DFT results

Nb1 Si8 Ti2 V1 in Amm2, #38; PBE; electronic density of states near the Fermi level (within about 0.4 eV): 0.448 states/eV per atom
Mg14AlSb in P-6m2, -3.6% biaxial strain in the (10-10) plane, other dimensions held; PBE (remark: doubtful); electronic density of states near the Fermi level (within about 0.4 eV): 0.371 states/eV per atom; E$_{strain}$: 18.70 meV atom⁻¹
Al6 Co1 Rh1 Ru4 in P4mm, #99; PBE; electronic density of states near the Fermi level (within about 0.4 eV): 0.541 states/eV per atom
NbMo3N4 in C2/m; LDA; electronic density of states near the Fermi level (within about 0.4 eV): 0.448 states/eV per atom
Co6 Li1 P4 in P$\bar{6}$m2, #187; r2SCAN; electronic density of states near the Fermi level (within about 0.4 eV): 0.545 states/eV per atom
Nb2 Pt3 S1 Se9 in P3m1, #156; rVV10; electronic density of states near the Fermi level (within about 0.4 eV): 0.411 states/eV per atom
Al8 Pt1 Rh2 Ru1 in C2/m, #12; PBE; electronic density of states near the Fermi level (within about 0.4 eV): 0.394 states/eV per atom
Co4NiSi10 in C2/m, -1.2% uniaxial strain along [010]; PBE; electronic density of states near the Fermi level (within about 0.4 eV): 0.288 states/eV per atom; E$_{strain}$: 1.124 meV atom⁻¹; stress along the uniaxial loading direction (positive for tension): -2.327 GPa
B2 N3 Sc1 in P6$_3$/mmc, #194; r²SCAN+rVV10; electronic density of states near the Fermi level (within about 0.4 eV): 0.210 states/eV per atom
As3 Nb4 P5 Ta4 in Pm, #6, +0.8% axial strain in the [100] direction; r²SCAN+rVV10; electronic density of states near the Fermi level (within about 0.4 eV): 0.202 states/eV per atom
Ag3 In8 Ni1 in C2, #5, +0.5% axial strain in the [001] direction; PBE (remark: doubtful); electronic density of states near the Fermi level (within about 0.4 eV): 0.376 states/eV per atom
Pt2 Ru1 Si8 Ti1 in P2/m, #10, at p = 4 GPa; vdW-DF-cx; electronic density of states near the Fermi level (within about 0.4 eV): 0.382 states/eV per atom
B3 C3 Mo1 Nb5 in P3m1, #156, at p = 2.5 GPa; PW91; electronic density of states near the Fermi level (within about 0.4 eV): 0.437 states/eV per atom
Co3 O6 Pd1 Pt2 in C2/m, #12, at p = 4 GPa; r2SCAN; electronic density of states near the Fermi level (within about 0.4 eV): 0.192 states/eV per atom
Bi1 Hg1 In2 Mg2 in Pm, #6; LDA; electronic density of states near the Fermi level (within about 0.4 eV): 0.389 states/eV per atom
Hf3Zr5N8 in P-6m2, -0.75% uniaxial strain along [0001]; LDA; electronic density of states near the Fermi level (within about 0.4 eV): 0.240 states/eV per atom; E$_{strain}$: 1.112 meV atom⁻¹; stress along the uniaxial loading direction (positive for tension): -3.891 GPa